Computed values

formula & space group & method & remark & highest zone-center phonon [cm⁻¹] \\
\hline
BaSrZr$_{2}$O$_{6}$ & I-42m & rigid-ion Morse (force field) & without LO-TO splitting & 943 \\
MnRuCoSi & F-43m & PBEsol & without LO-TO splitting & 309 \\
Rb$_{2}$In$_{2}$As$_{2}$O & C2/m & MACE-MPA-0 (machine-learned potential) & without LO-TO splitting & 519 \\
Ni$_{4}$Cu$_{3}$Zn & I4/mmm & PBEsol & without LO-TO splitting & 273 \\
Hf2NiGeSi & C2/m & PET-OMat-S (machine-learned potential) & without LO-TO splitting & 412 \\
Mg$_{3}$RhAg$_{2}$ & P-3m1 & MACE-MPA-0 (machine-learned potential) & without LO-TO splitting & 247 \\
CaCoNiSi$_{2}$ & I-4m2 & PBEsol & without LO-TO splitting & 378 \\
RhPd4 & R-3m & PBEsol & without LO-TO splitting & 237 \\
Ba$_{3}$In$_{2}$O$_{4}$S$_{2}$ & I4/mmm & SevenNet-0 (machine-learned potential) & without LO-TO splitting & 412 \\
TiNbSi & P-62m & PET-MAD-S 1.6 (machine-learned potential) & without LO-TO splitting & 461 \\
Cd$_{5}$SSe$_{2}$Te$_{2}$ & Cm & PET-MAD-S 1.6 (machine-learned potential) & without LO-TO splitting & 254 \\
VIrAl$_{2}$ & Fm-3m & LDA & without LO-TO splitting & 341 \\